First-principles data

Compound	Symmetry	System	Functional	Result
1T-TiSe2	-	V_{Ti}^{0} defect, supercell size: 27 atoms, chemical potential limit: Ti-rich	DFT-LDA	energy of formation 5.65 eV
Cd5STe4 (11-20) surface	R3m, no. 160	4.6 Å slab	GGA-PBE	⟨dNN⟩ 2.696 Å; geometric slab thickness excluding atomic radii 2.967 Å; min. internuclear distance 2.485 Å
NiCu2	-	(111) thin film, ~13 Å thick, outermost Cu replaced by Pt	RPBE	work function φ 5.09 eV
Li2TaNbO6 (11-20) surface	R-3, no. 148	7.7 Å slab	GGA-PBEsol	calculated VBM–CBM gap 2.78 eV
stolzite (PbWO4)	-	(001) surface plane, 9.2 Å slab	GGA-PBEsol	CBM depth below vacuum 4.15 eV
MoSeTe	P-6m2, no. 187	As_{Se} defect, 12.5% As substitution	rev-vdW-DF2	unit-cell edge length a 3.428 Å; length of lattice vector c 13.27 Å; average nearest-neighbor distance at the 3-coordinate dopant site 2.559 Å; volumetric strain based on volume per atom -1.292 %
MgZnTe2	P-4m2, no. 115	Cl_{Te} defect, 1/16 substitution	PET-OMat-S+D3(BJ) (machine-learned potential)	energy of substitution -0.61 eV
Pb2SbAs3O12	P312, no. 149	-	SevenNet-l3i5 (machine-learned potential)	G_Hill 47.61 GPa; isotropic Young's modulus in the Voigt–Reuss–Hill (VRH) scheme 123.7 GPa; Γ-point frequency of the computational cell's topmost phonon branch 699.5 1/cm; ν (Hill average) 0.299; longitudinal sound velocity vl (polycrystalline) 5.099 km/s; polycrystalline transverse sound velocity 2.731 km/s